First-principles data

| Crystal | Symmetry | Case | Theory | Remark | Result |
|---|---|---|---|---|---|
| 4H-SiC | - | magnesium–boron defect pair (Mg_Si–B_Si), 4H polytype, charge -2, spin 1/2, on the quasi-cubic site of Si and the quasi-cubic site of Si, about C1 symmetry, nucleus: C with 1 B at 1.78 Å and 3 Si at 1.88 to 1.90 Å, 2.63 Å from the atom with the most spin | r²SCAN on HSE06 geometries | - | site spin magnetisation (Voronoi-cell integration) 0.085 electrons |
| amorphous 2:1:3 indium-gallium-zinc oxide | - | O atom (bonded to 2 In and 2 Zn; 3.96 Å from the defect) at interstitial H (charge +1; as a hydroxyl; nearest metals Zn at 2.2 Å, Zn at 2.4 Å, Zn at 2.4 Å, Zn at 2.5 Å and Zn at 3.2 Å) | HSE06 on r²SCAN geometries | such values missed their lab check; a learned potential made the glass; includes a lasting rearrangement of the glass | electric quadrupole coupling constant C_Q of the O-17 nucleus 2.94 MHz |
| Cu | Fm-3m | free-standing 1.07 nm thick (100) film, 6 atomic layers, with 7.8 N atoms/nm² adsorbed in an ordered layer on the top face | r2SCAN | not checked against measurements; the adsorbed layer is unstable against desorbing as molecules | adsorption energy per N atom relative to ½ N2 (negative = bound, no ZPE) 0.09 eV |
| monoclinic HfO2 | - | arsenic dopant on a hafnium site, charge state +1, free-carrier scattering neglected, defect concentration 1 × 10²⁰ cm⁻³, directionally averaged | r²SCAN + T-matrix and Boltzmann transport | this method missed its lab check on dopants that give free carriers; the defect's scattering is probably a little low; the host's anharmonic force constants fit less well than usual | drop in κ_lat at T = 300 K 15 %; thermal resistivity increment ΔW (300 K) 14 m K/kW |
| antipolar orthorhombic (Pbca) HfO2 with Sr on 3.12% of the cation sites and Nb on 6.25% of the cation sites | - | stress-free, one quasi-random Hf29Nb2SrO64 cell | LDA | not checked against measurements | shortest lattice parameter of the pseudocubic cell 4.957 Å; pseudocubic lattice parameter bpc, with apc ≤ bpc ≤ cpc 5.011 Å; largest pseudocubic lattice parameter 5.183 Å |
| the aqueous cleavage of the Si-O bond of Si(OH)3-OC(O)CH3 (a cluster model of deposited SiO2) by OH⁻ | - | 3 further explicit waters, etchant at 1 mol/L, associative path | r²SCAN-D4/SMD//B3LYP-D4 | this method missed its lab check | Gibbs free energy barrier at 25 °C (largest rise from the reactants or any preceding minimum) 49.8 kJ mol⁻¹; log10 of the reaction rate per bond in 1/s from the Eyring equation at 25 °C with 1 M etchant 4.1 |
| bare Al(111) | - | O atom (in C4H10AlO; bonded to C and Al, and to Al of the surface) of the adsorbed product of the step AlMe2(OiPr) → AlMe(OiPr)* + Me*, coverage 0.91 per nm² | PBEsol ΔSCF on r²SCAN+rVV10 geometries | its lab check passed, but had no case like this; the product may have lower forms | binding energy of the O 1s photoemission line (zero at the Fermi level, calibrated using one measured line) 532.35 eV |
| β-Ga2O3 | - | sulfur–lithium defect pair (S_O–Li_Ga), charge -2, on the O site with 3 Ga at 1.84 to 1.94 Å and the Ga site with 4 O at 1.84 to 1.87 Å, atom: Li with 3 O at 1.82 to 1.87 Å and 1 S at 2.27 Å, part of the defect | r2SCAN | - | ground-state Bader charge of Li 0.83 e |